Simulation summary

When CHC* on Cu(111) is calculated with rev-vdW-DF2, the net Bader charge on the adsorbate is -0.63 e, the work function change on adsorption (one adsorbate per 0.9 nm²) is -0.28 eV and the highest harmonic wavenumber of the adsorbate is 3140 cm-1. When the HfF$_4$ adsorption complex on OH-covered amorphous SiO$_2$, with 4.1 OH groups/nm² (non-dissociative adsorption, θ = 0.69 nm⁻²) is calculated with r²SCAN+rVV10 (remark: one small patch, and a learned potential made the glass; the surface is metastable, as it has a lower form), the net Bader charge on the adsorbate is -0.10 e and the vacuum level shift on adsorption is 1.00 eV. We ran rev-vdW-DF2 on RhCp(CO)2 adsorbed on Rh(111) precovered with 12.7 H per nm² (surface cell area 1.57 nm²) and found that its net Bader charge on the adsorbate is -0.02 e, its work function change on adsorption is -0.66 eV and its highest harmonic wavenumber of the adsorbate is 3162 cm-1. When C2H2 adsorbed on β-Si3N4(0001) with 6.0 NH2 and 6.0 NH per nm² (coverage 0.67 per nm², intact) is calculated with r²SCAN+rVV10 (remark: some Bader basins are ill defined), the net Bader charge on the adsorbate is -0.02 e. We ran r²SCAN+rVV10 on pyridine adsorbed on Mo(110), with half a layer of O in threefold hollows (2×1) (non-dissociative adsorption, θ = 0.89 nm⁻²) and found that its net Bader charge on the adsorbate is 0.02 e and its work function change on adsorption is -1.31 eV. We ran rev-vdW-DF2 on H$_2$O on Si-terminated tetragonal MoSi$_2$(112) in the presence of preadsorbed oxygen (7.3 × 10¹⁴ atoms/cm²) (surface cell area 1.24 nm²) (remark: the surface itself rearranges; the layer rearranges into a lower form than its reference; the layer has a lower arrangement that the search missed; may include a further rebuilding of the surface) and found that its net Bader charge on the adsorbate is -0.04 e, its work function change on adsorption is -0.60 eV and its highest harmonic wavenumber of the adsorbate is 3606 cm-1. We ran rev-vdW-DF2 on the SiHN(C(CH$_3$)(NCH(CH$_3$)$_2$))(CH(CH$_3$)$_2$) surface species on (111)-oriented, Ni/Si-terminated NiSi (remark: the surface itself rearranges) and found that its net Bader charge on the adsorbate is -0.23 e, its work function change on adsorption (one adsorbate per 1.54 nm²) is -1.35 eV and its highest harmonic wavenumber of the adsorbate is 3161 cm-1. When Zn(C2H5) adsorbed on Ru(0001) is calculated with rev-vdW-DF2, the net Bader charge on the adsorbate is 0.20 e, the work function change on adsorption (one adsorbate per 1.02 nm²) is -0.20 eV and the highest harmonic wavenumber of the adsorbate is 3001 cm-1. We ran rev-vdW-DF2 on RhCl3 adsorbed on Si-terminated MnP-type RhSi(011) (axes b < a < c) precovered with 3.8 N(CH3)2 per nm² (surface cell area 1.58 nm²) (remark: the layer rearranges into a higher form than its reference, and a lower one may exist; an adsorbed state may be short-lived; it may split as it lands) and found that its net Bader charge on the adsorbate is -1.41 e, its work function change on adsorption is 0.69 eV and its highest harmonic wavenumber of the adsorbate is 317 cm-1. We ran rev-vdW-DF2 on Rh(C2H5)(PF3)2 adsorbed on Al/Rh-terminated RhAl(110) and found that its net Bader charge on the adsorbate is -0.74 e, its work function change on adsorption (one adsorbate per 1.77 nm²) is 0.07 eV and its highest harmonic wavenumber of the adsorbate is 3023 cm-1. When atomic H on the unpassivated (001) facet of m-HfO$_2$ (surface coverage 0.95 /nm²) is calculated with r²SCAN+rVV10 (remark: the surface is metastable, as it has a lower form), the net Bader charge on the adsorbate is 0.58 e, the vacuum level shift on adsorption is -0.08 eV and the magnitude of the adsorbate's Hirshfeld spin moment is 0.04 μB. When SiMe2Cl2 adsorbed on bare TiN(100) (non-dissociative adsorption, θ = 0.86 nm⁻²) is calculated with r²SCAN+rVV10 (remark: partly dissociated, with a bond stretched by over 18%; at best metastable, as a reacted form is lower in r2SCAN+rVV10), the net Bader charge on the adsorbate is -0.02 e and the work function change on adsorption is 0.54 eV. When adsorbed WCl$_6$ on hydroxylated anatase-TiO$_2$(001), 4.7 terminal OH/nm² (non-dissociative adsorption, θ = 0.78 nm⁻²) is calculated with r²SCAN+rVV10 (remark: the real surface's reconstruction is left out), the net Bader charge on the adsorbate is 0.01 e and the vacuum level shift on adsorption is -0.21 eV. When CCOH adsorbed on Ir(211) is calculated with rev-vdW-DF2, the net Bader charge on the adsorbate is -0.44 e, the work function change on adsorption (one adsorbate per 1.09 nm²) is -0.29 eV and the highest harmonic wavenumber of the adsorbate is 3613 cm-1. We ran rev-vdW-DF2 on CH$_3$NH adspecies on the Si termination of CoSi$_2$(111) and found that its net Bader charge on the adsorbate is -0.61 e, its work function change on adsorption (one adsorbate per 1.12 nm²) is -0.62 eV and its highest harmonic wavenumber of the adsorbate is 3336 cm-1. When CF2 adsorbed on Ge(100)-(2×1), with one H on each dimer atom (coverage 0.78 per nm², intact) is calculated with r²SCAN+rVV10 (remark: at best metastable, as a reacted form is lower in r2SCAN+rVV10), the net Bader charge on the adsorbate is -0.24 e and the vacuum level shift on adsorption is 0.21 eV.